Simulation summary

At the optB88-vdW//rev-vdW-DF2 level, SiH3Cl adsorbed on Si-terminated tetragonal MoSi2(112) precovered with 4.0 N(CH3)2 per nm² (1.24 nm² cell) (remark: the same calculation in rev-vdW-DF2 missed its lab check on clean surfaces) shows an adsorption energy (negative if bound) of -0.42 eV and a change in adsorption energy from the clean surface (positive if weaker) of -0.02 eV.
According to HSE06-D3//r²SCAN+rVV10, HBr adsorbed on a diamond (111) slab with each outermost C capped by one H (coverage 1.14 per nm², intact) (remark: not checked against measurements) has an adsorption energy (negative if bound) of -0.19 eV.
At the ωB97M-V//r²SCAN+rVV10 level, atomic N adsorbed on hydroxylated monoclinic ZrO2(-111), with 2.3 terminal OH, 2.3 bridging OH and 2.3 H2O per nm² (coverage 0.75 per nm²) (remark: not checked against measurements; at best metastable, as a reacted form is lower in r2SCAN+rVV10; a bond of the surface opens) shows an adsorption energy (negative if bound) of -1.34 eV and an adsorption energy (against half a free N2 molecule) of 3.67 eV.
According to r²SCAN+rVV10//rev-vdW-DF2, AlCl3* on Al/Ni-terminated NiAl(110) precovered with 8.5 CO/nm² (0.94 nm² cell) (remark: the same calculation in rev-vdW-DF2 missed its lab check on clean surfaces) has an adsorption energy (negative if bound) of -0.79 eV.
According to RPBE//rev-vdW-DF2, MoOBr* on Si-terminated Mo5Si3(110) (remark: the same calculation in rev-vdW-DF2 missed its lab check) has an adsorption energy (negative if bound) of -3.64 eV and a formation energy (against Mo(s), HBr(g), H2O(g) and H2(g)) of -0.97 eV.
According to optB88-vdW//rev-vdW-DF2, AlCl adsorption on RhAl(110) terminated by both Al and Rh, bearing 4.9 preadsorbed AlCl per nm² (1.01 nm² cell) (remark: the same calculation in rev-vdW-DF2 missed its lab check on clean surfaces) has an adsorption energy (negative if bound) of -2.77 eV and a change in adsorption energy from the clean surface (positive if weaker) of 0.19 eV.
At the RPBE//rev-vdW-DF2 level, HCHO adsorbed on Mo(110) precovered with 2.7 CH2CHCH2 per nm² (1.12 nm² cell) (remark: the same calculation in rev-vdW-DF2 missed its lab check on clean surfaces) shows an adsorption energy (negative if bound) of -1.28 eV and a change in adsorption energy from the clean surface (positive if weaker) of 0.28 eV.
According to RPBE//rev-vdW-DF2, CH3 adsorbed on Co/Si-terminated CoSi(100) precovered with 1.9 (EtCp) per nm² (1.56 nm² cell) (remark: the same calculation in rev-vdW-DF2 missed its lab check on clean surfaces) has an adsorption energy (negative if bound) of -1.75 eV.
According to ωB97M-V//r²SCAN+rVV10, WCl5 on bare La2O3(0001) in its hexagonal polymorph (coverage 0.83 per nm², intact) (remark: not checked against measurements) has an adsorption energy (negative if bound) of -3.91 eV.
According to r²SCAN+rVV10//rev-vdW-DF2, cyclo-CH2CH2CH2CH2CH2CH2 adsorbed on Ir(100) (remark: the same calculation in rev-vdW-DF2 missed its lab check) has an adsorption energy (negative if bound) of -0.92 eV and a formation energy (against CH4(g) and H2(g)) of 3.43 eV.
At the optB88-vdW//rev-vdW-DF2 level, HCOOH adsorbed on Rh(100) (remark: the same calculation in rev-vdW-DF2 missed its lab check) shows an adsorption energy (negative if bound) of -0.82 eV and a formation energy (against H2O(g), CH4(g) and H2(g)) of 1.08 eV.
At the RPBE//rev-vdW-DF2 level, SiH2I2 adsorbate on tetragonal WSi2(112) (Si termination) precovered with CH at 6.4 nm⁻² (1.24 nm² cell) (remark: the same calculation in rev-vdW-DF2 missed its lab check on clean surfaces; the surface itself rearranges) shows an adsorption energy (negative if bound) of 0.33 eV and a change in adsorption energy from the clean surface (positive if weaker) of 0.15 eV.
At the RPBE//rev-vdW-DF2 level, Al(acac)I2 adsorbed on Al/Cu-terminated θ-CuAl2(101) (acac: acetylacetonate) (remark: the same calculation in rev-vdW-DF2 missed its lab check; some starts fell apart, so it may be short-lived) shows an adsorption energy (negative if bound) of 0.75 eV and a formation energy (against Al(s), CH4(g), H2O(g), HI(g) and H2(g)) of 3.27 eV.
At the optB88-vdW//rev-vdW-DF2 level, H2 adsorbed on Al-terminated Al3Ta(110) precovered with 17.2 Al per nm² (1.4 nm² cell) (remark: the same calculation in rev-vdW-DF2 missed its lab check on clean surfaces; a stray imaginary mode, so a lower structure may lie near) shows an adsorption energy (negative if bound) of -0.06 eV and a change in adsorption energy from the clean surface (positive if weaker) of 0.01 eV.
According to optB88-vdW//rev-vdW-DF2, Ru(PhEt)(chd) adsorbed on Ru(0001) precovered with 7.5 CO per nm² (1.59 nm² cell, PhEt: ethylbenzene, chd: 1,3-cyclohexadiene) (remark: the same calculation in rev-vdW-DF2 missed its lab check on clean surfaces) has an adsorption energy (negative if bound) of -1.81 eV and a change in adsorption energy from the clean surface (positive if weaker) of 0.04 eV.
At the optB88-vdW//rev-vdW-DF2 level, AlH3(N(CH3)3) on CoAl(110) (Al/Co termination) pre-covered by 3.3 PF3 per nm² (0.91 nm² cell) (remark: the same calculation in rev-vdW-DF2 missed its lab check on clean surfaces) shows an adsorption energy (negative if bound) of -3.37 eV.
At the ωB97M-V//r²SCAN+rVV10 level, SiHCl3 adsorbed on GaN(0001), with OH on three in four of the top Ga atoms and H2O on the rest (coverage 0.95 per nm², intact) (remark: not checked against measurements; the slab has an unscreened polarization field; the surface is metastable, as it has a lower form; at best metastable, as a reacted form is lower in r2SCAN+rVV10) shows an adsorption energy (negative if bound) of -0.42 eV.
According to rev-vdW-DF2, atomic F adsorbed on Ru/Si-terminated CsCl-type RuSi(110) precovered with 14.4 F per nm² (0.97 nm² cell) (remark: this method missed its lab check on clean surfaces; the surface itself rearranges; the layer rearranges into a lower form than its reference; an adsorbed state may be short-lived; the layer has a lower arrangement that the search missed; the search may have missed a lower arrangement of the layer; may include a further rebuilding of the surface; the layer is metastable) has an adsorption energy (negative if bound) of -4.23 eV.
At the rev-vdW-DF2//r²SCAN+rVV10 level, dicobalt hexacarbonyl tert-butylacetylene adsorbed on Si(100)-(2×1), with one NH2 and one H on each dimer, and every NH2 on the same side of the row (coverage 0.42 per nm², intact) (remark: not checked against measurements) shows an adsorption energy (negative if bound) of -0.65 eV.
According to rev-vdW-DF2, atomic I adsorbed on Si-terminated CoSi2(111) precovered with 5.4 Co per nm² (1.12 nm² cell) (remark: this method missed its lab check on clean surfaces) has an adsorption energy (negative if bound) of -3.15 eV and a change in adsorption energy from the clean surface (positive if weaker) of -0.63 eV.
At the HSE06-D3//r²SCAN+rVV10 level, Hf(NMe2)4 adsorbed on Ge(100)-(2×1), with one SH and one H on each dimer, and every SH on the same side of the row (coverage 0.78 per nm², intact) (remark: not checked against measurements; at best metastable, as a reacted form is lower in r2SCAN+rVV10) shows an adsorption energy (negative if bound) of -0.88 eV.
At the r²SCAN+rVV10//rev-vdW-DF2 level, Rh(CH2CHCH2)(CO)2 adsorbed on Si-terminated MnP-type RhSi(011) (axes b < a < c) precovered with 7.6 CH3 per nm² (1.58 nm² cell) (remark: the same calculation in rev-vdW-DF2 missed its lab check on clean surfaces; the layer rearranges into a higher form than its reference, and a lower one may exist; the search may have missed a lower arrangement of the layer) shows an adsorption energy (negative if bound) of -1.05 eV and a change in adsorption energy from the clean surface (positive if weaker) of 2.11 eV.
According to r²SCAN+rVV10//rev-vdW-DF2, Al(MeCp)(CH3)2 adsorbed on Al-terminated D023-ZrAl3(110) (remark: the same calculation in rev-vdW-DF2 missed its lab check; some starts fell apart, so it may be short-lived) has an adsorption energy (negative if bound) of -1.68 eV and a formation energy (against Al(s), CH4(g) and H2(g)) of 6.81 eV.
At the rev-vdW-DF2 level, CH3F on Si/Ti-terminated Ti5Si3(0001) (remark: this method missed its lab check; the program warned about an electronic state) shows an adsorption energy (negative if bound) of -0.58 eV and a formation energy (against CH4(g), HF(g) and H2(g)) of 0.53 eV.